Calculated properties

| formula | system | theory | remark | result |
|---|---|---|---|---|
| an antiparallel bilayer of GaS with its upper layer shifted 1/6 of the cell's long diagonal from AbbA AccA stacking | sites lettered from the bottom, anions in capitals, AbbA BaaB is at 1/3 | r²SCAN+rVV10 | not checked against measurements | energy relative to AbbA BaaB stacking 39.49 meV per unit cell; interlayer distance between facing atomic planes 3.542 Å |
| antiparallel bilayer of GaSe-type AlTe on InSe with its upper layer shifted 5/6 of the cell's long diagonal from AbbA AccA stacking | sites lettered from the bottom, anions in capitals, strained to a common lattice, AbbA BaaB is at 1/3 | r²SCAN+rVV10 | not checked against measurements | energy relative to AbbA BaaB stacking 51.42 meV per unit cell; interlayer distance between facing atomic planes 3.782 Å; electrostatic potential jump from the vacuum below to the vacuum above 79.5 mV |